Simulation summary

WC predicts that Ba2SrI6 (P-62m) (-0.8% uniaxial strain along [11-20]) has a computed E_gap of 2.80 eV.